First-principles data

| compound | space group | case | functional | remark | result |
|---|---|---|---|---|---|
| gas-phase ion-pair formation e⁻ + Si(vinyl)F2 → Si(vinyl)F⁺ + F⁻ + e⁻ | - | - | PBE0-D3(BJ)//ωB97X-D3(BJ) | not checked against measurements | E_th (thermochemical, 0 K) 10.40 eV |
| wurtzite AlN | P63mc | C on Al's site, charge -2, spin 1/2, about Cs symmetry, nucleus: N with 4 Al at 1.83 to 1.89 Å, 2.75 Å from the atom with the most spin | r²SCAN on HSE06 geometries | this charge is never the stable one; in a test radical the isotropic part was over 25% off the all-electron value | ¹⁴N isotropic hyperfine coupling constant 8.04 MHz; ¹⁴N anisotropic hyperfine constant b (A∥ = a + 2b) 1.25 MHz |
| elementary step RhCl₃* + Zn* → RhCl₂* + ZnCl* on Rh(111) | - | - | rev-vdW-DF2 | this method missed its lab check | transition-state energy relative to the separately adsorbed reactants 0.08 eV |
| gas-phase reaction WF3Cl3 → WF3Cl2 + Cl | - | - | PBE0-D3(BJ) | - | initial-state W-Cl bond length for the ligand that is lost 2.273 Å; total Wiberg-Mayer bond order to the leaving ligand 0.94; relaxed force constant of the bond that breaks 255 N/m; atoms-in-molecules (AIM) charge on the leaving ligand in the reactant -0.43 e; non-ZPE-corrected dissociation energy to fragments in their unrelaxed geometries 357 kJ mol⁻¹ |
| one Zr atom on free-standing monolayer 1T-PtSe2 with one Se vacancy in the upper face | - | where it lands from above, in a periodic sheet of 47 atoms | HSE06+rVV10 on r²SCAN+rVV10 geometries | - | top filled electronic level, measured from the vacuum level on the side where the atom sits -5.72 eV; E_LUMO vs. vacuum level on the side with the atom -3.93 eV |
| zinc–nitrogen-vacancy complex, with zinc on the boron sublattice, in a free-standing hexagonal BN monolayer | - | - | rev-vdW-DF2 | a lower bound, as the guest's own compounds aren't counted; not checked against measurements | zero-charge defect formation energy, boron-rich growth conditions, bulk hcp Zn as reference phase 5.21 eV; zero-charge defect formation energy, nitrogen-rich growth conditions, bulk hcp Zn as reference phase 5.21 eV |
| isolated neutral N–Cl atom pair | - | most stable electronic state found within the spin-unrestricted approach | scalar-relativistic r²SCAN | - | N_α − N_β at R = 0.35 Å 0.00; N_α − N_β at R = 0.4 Å 0.00; N_α − N_β at R = 0.45 Å 0.00; N_α − N_β at R = 0.5 Å 0.00; N_α − N_β at R = 0.6 Å 2; N_α − N_β at R = 0.7 Å 2 |
| (111)-oriented fcc Cu/fcc Ir bimetallic interface | - | bottom-to-top order, 16:13 surface-cell match, maximum strain 1.6%, 14° twist between close-packed rows of successive crystals | r²SCAN | an idealized interface | Bader charge per area on the lower Cu (positive = electron loss) 1.7 e/nm²; net charge per unit area of the top Ir from Bader analysis -1.7 e/nm² |
| loss of I from Al(CH₃CH(CH₂)CH₃)2I* to form Al(CH₃CH(CH₂)CH₃)2* + I* on the Al-terminated (110) facet of γ-phase TiAl | - | - | harmonic transition-state theory on rev-vdW-DF2 | this method missed its lab check on barriers; only an estimate, as no saddle converged | log10 k_f(200 °C) in s⁻¹ 12.1; log10 k_f(300 °C) in s⁻¹ 12.2; log10 k_f(400 °C) in s⁻¹ 12.3; log10 of the reverse reaction rate per site in s⁻¹ at unit coverages and 300 °C 11.1; log10 γ at 300 °C, γ = reaction probability per gas-surface collision 0.0 |
| InGaZnO4 (R3m) with W on 25% of the Ga sites (3.1×10²¹ cm⁻³) | - | crystal with Ga and Zn in separate layers, periodic array of neutral dopants, at the undoped r2SCAN lattice, site symmetry m, no spin-orbit coupling | r²SCAN | not checked against measurements; another form is close in energy, and other methods may prefer it; its carriers are neither clearly free nor bound; the conduction band edge is ill-defined | lowest majority-spin CBM sublevel shift (doped minus undoped) -0.257 eV; spectral weight of the lowest CBM-derived majority-spin level 76 %; doping-induced shift of the second-lowest sublevel of the split conduction band edge (majority spin) 0.982 eV; spectral weight of the second-lowest level into which the conduction band edge splits (majority spin) 13 % |
| gas-phase dissociative ionization e⁻ + GeH3(NEt2) → GeH3 + NEt2⁺ (rearranged) + 2 e⁻ | - | - | r²SCAN-D4//ωB97X-D3(BJ) | not checked against measurements | E_th (thermochemical, 0 K) 7.91 eV |
| rhombohedral Pb₂ZrTiO₆ | R3m | W replacing Zr (WZr) | r²SCAN | this charge state isn't settled | Bader charge on W for defect charge state q = 0 2.64 e |
| GaN in the wurtzite structure | - | (0001) thin film under +2% biaxial strain | r²SCAN+rVV10 | not checked against measurements | a lattice parameter 3.240 Å; unit-cell edge c 5.124 Å |
| a-In–Ga–Zn–O with cation ratio In:Ga:Zn = 5:1:3 | - | Zn atom (bonded to 4 O; to 5 O without the defect; 2.51 Å from the defect) at an O vacancy (charge 0; the missing O was bonded to 2 In, 1 Ga and 1 Zn; nearest metals Ga at 1.8 Å, In at 2.1 Å, In at 2.1 Å, Zn at 2.5 Å and Ga at 3.5 Å) | LAK on r²SCAN geometries | such values missed their lab check; a learned potential made the glass | ⁶⁷Zn quadrupolar coupling constant C_Q 40.4 MHz |
| the reaction Ru(EtCp)* → Ru* + (EtCp)* on Ru(10-15) | - | - | harmonic transition-state theory on rev-vdW-DF2 | this method missed its lab check on barriers | log10 k_f(200 °C) in s⁻¹ 2.5; log10 k_f(300 °C) in s⁻¹ 4.4; log10 k_f(400 °C) in s⁻¹ 5.7; log10 of the reverse reaction rate per site in s⁻¹ at unit coverages and 300 °C 7.3 |
| alpha-Ga2O3 | R-3c | As on Ga's site, charge +2, no free-carrier scattering, averaged over directions | PBEsol (partly with r²SCAN force constants) + T-matrix and Boltzmann transport | the same calculation in r2SCAN missed its lab check on dopants that give free carriers; the defect's scattering is probably a little low | lattice thermal conductivity (LTC) with 1 × 10^17 defects/cm^3 at T = 300 K 15.3 W m⁻¹ K⁻¹; lattice component of the thermal conductivity at 300 K with 1 × 10¹⁸ defects per cm³ 15.2 W m⁻¹ K⁻¹; lattice heat conductivity for 1 × 10¹⁹ defects per cubic centimeter at 300 K 15.2 W m⁻¹ K⁻¹; lattice heat conductivity for 1 × 10²⁰ defects per cubic centimetre at 300 K 14.4 W m⁻¹ K⁻¹; lattice part of the thermal conductivity at 300 K with 1 × 10²¹ defects per cm³ 10.9 W m⁻¹ K⁻¹ |
| Cu | Fm-3m | Zr on Cu's site | PBEsol + defect scattering theory | - | residual resistivity per atomic percent in the dilute limit 12.5 μΩ cm per at.% |
| complexation equilibrium [Pb(H₂O)₆]²⁺ + H₂PO₄⁻ ⇌ [Pb(H₂PO₄)(H₂O)₄]⁺ + 2 H₂O in water | - | ligand, in any protonation state: phosphate | PBE0-D3(BJ)/SMD//B3LYP-D4 with 12 explicit outer waters | the same calculation in ωB97M-V/SMD missed its lab check; the method's mean absolute error on like measurements is 2.2 log units | decadic logarithm of the complexation constant at 25 °C 2.3 |
| Si(100)-(2×1), with one F on each dimer atom | - | etch step (*Si)2(*SiF)SiF + NH3(g) → (*Si)2(*SiF)Si(NH2) + HF(g) (NH3 replacing F), 1.18 nm² cell | RPBE//r²SCAN+rVV10 | not checked against measurements | energy change on adsorption of the intact reactant (negative if bound) -0.08 eV; net energy change from isolated reactants to isolated products 0.63 eV; energy of the adsorbed products relative to the separated reactants 0.59 eV; energy required to desorb the volatile reaction product 0.04 eV |
| MgO | - | Cd replacing Mg (CdMg), ground-state structure at each charge state q | HSE06 | the supercell may bias an open shell's anisotropy; not checked against measurements | minimum dE_f/dε over defect orientations for biaxial tensile strain in the (001) plane, q = +1, E_F at the VBM -141 meV/%; biaxial strain coefficient of the defect formation energy ((001) plane, tensile positive), highest value over all orientations, charge state +1, Fermi energy at the valence-band edge -77 meV/%; strain derivative of the defect formation energy for uniaxial stress along [110] (tensile strain positive), charge state +1, E_F at the VBM, minimum over defect orientations -67 meV/%; maximum strain derivative of the defect formation energy over orientations, uniaxial tension along [110], charge state +1, Fermi level at the VBM -37 meV/% |
| Σ11 (77-1)/(-5-57)[1-10] asymmetric tilt grain boundary in diamond-cubic Ge | - | - | HSE06 | not checked against measurements; a lower structure may exist; may depend on the cell's size | work of separation (W_sep) 1.94 J/m2 |
| the gas-phase dissociation MoF5(SMe) → MoF4(SMe) + F | - | - | PBE0-D3(BJ)//ωB97X-D3(BJ) | not checked against measurements | dissociation energy at 0 K 2.99 eV |
| OH-terminated amorphous SiO₂ (4.1 OH nm⁻²) | - | reaction [CH3O3S]* + Mo(CO)6 → [CH3O3S]Mo(CO)5* + CO at a full inhibitor layer of methanesulfonic acid (bound by MeSO3H + OH* → CH3SO3* + H2O; 3.4 per nm²), less one molecule per cell,, 1.45 nm² surface unit cell, gas-phase pressure of 10 Pa | transition-state theory on rev-vdW-DF2//r²SCAN+rVV10 | not checked against measurements; one patch of a glass that a learned potential made; the slab has a lower form; with estimated vibrations | log10 of the net turnover frequency in s⁻¹ at 150 °C, neglecting competing reactions -10.5; log10 of the net turnover frequency in s⁻¹ at 250 °C, neglecting competing reactions -8.3; log10 of the net turnover frequency in s⁻¹ at 350 °C, neglecting competing reactions -6.9 |
| gas-phase reaction Ti(MeCp)(NMe2)3 → Ti(MeCp)H(NMe2)2 + MeN=CH2 | - | - | PBE0-D3(BJ) | not checked against measurements | reaction enthalpy change, ΔH_rxn (298 K) 177.8 kJ mol⁻¹; ΔS_rxn at 298 K and 1 bar 172 J/(mol K) |
| Ni2Al3 | P-3m1 | off-center F on Ni's site | r²SCAN | - | relaxation volume V_rel calculated with a supercell of 180 lattice sites 5.2 Å³; shortest defect–Al distance 1.77 Å; F defect-atom offset from the site center, Δr 1.09 Å; Bader charge of the F defect atom -1.04 e |
| low-density amorphous structure of InGaZnO₄ at 5.53 grams per cubic centimetre | - | O atom (bonded to 3 In and 1 Zn; to 4 In without the defect; 3.00 Å from the defect) at an O vacancy (charge +2; the missing O was bonded to 2 In and 2 Zn; nearest metals In at 2.0 Å, Zn at 2.5 Å, In at 2.6 Å, Zn at 3.1 Å and Zn at 3.3 Å) | r²SCAN | not checked against measurements; a learned potential made the glass; includes a lasting rearrangement of the glass; without the cell's charged background, about 0.2 eV higher per unit of positive charge; with the core hole its sign may differ | O 1s XPS binding energy shift (initial-state approximation) referenced to the mean of all O sites in the defect-free film 0.21 eV; initial-state O 1s core-level shift (CLS) from the same atom's binding energy in the pristine structure 0.64 eV |
| single Co adatom on Co(0001) at +1.5% biaxial strain | - | - | r²SCAN+rVV10 | this method missed its lab check on metal adatoms | adatom binding energy relative to the free atom (negative = bound) -3.979 eV |
| beta-Si₃N₄ (0001) with 6.0 OH and 6.0 NH groups per nm² | - | reaction Ru(PhEt)(Et-chd) → Ru(PhEt)* + Et-chd (Ru(PhEt)(Et-chd) = (1-ethyl-1,4-cyclohexadiene)(ethylbenzene)ruthenium), A = 1.50 nm² per cell | optB88-vdW//r²SCAN+rVV10 | not checked against measurements; the slab has a lower form | E(separated products) − E(separated reactants) 2.08 eV |
| Mo(110) slab with a p(2×1) array of O adatoms in threefold-coordinated hollows (½ monolayer) | - | surface O atom (bonded to 3 Mo, and to Ru of the adsorbate; 0.1 Å above the adsorbate-free surface's top heavy atom) beside reacted tricarbonyl(2,3-dimethylbutadiene)ruthenium (split into C8H10O2Ru (on Mo and O) and CO (on Mo)), coverage 0.89 × 10¹⁴ cm⁻² | r²SCAN on r²SCAN+rVV10 geometries | other products may be lower | O Bader charge (ground state) -1.11 e; Bader charge on O in the core-hole state, including the charge of the hole -0.77 e |
| Ni_2 on NH-terminated TiN(111), NH filling every site of the next N layer | - | - | r²SCAN+rVV10 | an idealized termination; this method missed its lab check; reactions weren't searched for, so a lower one may exist | energy of the surface-bond-breaking configuration relative to the lowest-energy intact configuration -1.44 eV |
| the gas-phase reaction Rh(C5Me5)(cod) + H2 → RhH(cod) + C5Me5H | - | cod: 1,5-cyclooctadiene | ωB97M(2)//PBE0-D3(BJ) | not checked against measurements; the saddle lies below the separated products; oxidative addition wasn't searched | single-step enthalpy barrier at 298 K from separated reactants 193.8 kJ mol⁻¹ |
| monoclinic Hf₀.₅Zr₀.₅O₂, space group P21/c, doped with beryllium (3.12% of cation sites) and containing 1.56% compensating oxygen vacancies | - | epitaxially strained to the (001) plane of the polar phase at +2% biaxial strain, in its own lowest-energy orientation, single Zr₁₆Hf₁₅BeO₆₃ SQS | LDA | not checked against measurements | min(a_pc, b_pc, c_pc) 5.081 Å; middle pseudocubic lattice parameter 5.095 Å; longest pseudocubic lattice parameter 5.294 Å |